Simulation summary

When BaSb2O6 in P-31m, no. 162 is calculated with GGA-PBE, the lowest optical-branch frequency at the BZ center (negative for an imaginary mode) is 85.63 cm⁻¹.
We ran GGA-PBEsol on CuHg3S4 in Pmm2, no. 25 ((010) biaxial strain, ε = -1%) and found that its volume per atom is 22.6 Å³/atom.
We ran WC on Cu3CTe in Amm2, no. 38 (using the Cu3CSe cell parameters) and found that its DOS within ~0.2 eV of EF is 0.483 states/eV per atom.
When ZrSnHf2Si4O16 in Immm, no. 71 (-3.6% biaxial strain parallel to (001), zero out-of-plane strain) is calculated with PET-MAD-S 1.6 (machine-learned potential), the energy relative to the unstrained structure is 52.37 meV atom⁻¹ and the half-trace of the in-plane stress tensor (compression negative) is -25.30 GPa.
When zinc-blende AlN is calculated with WC (remark: doubtful: it includes the strain energy of another functional's geometry), the relative energy vs. the wurtzite polymorph is 22.19 meV atom⁻¹.
When Sc5InN6 in C2/m, no. 12 (+3% biaxial strain parallel to (001), zero out-of-plane strain) is calculated with GGA-PBEsol, the calculated electronic band gap is 0.60 eV.
We ran GGA-PBE on ordered Mg0.5Zn0.5O in R3m, no. 160 ((10-10) biaxial strain, ε = -1%) and found that its volume per atom is 12.2 Å³/atom.
We ran PBE+D3(BJ) on VSnSe2S2 in P3m1 (-3% uniaxial strain along [1-100]) and found that its average Poisson strain is 0.998 %.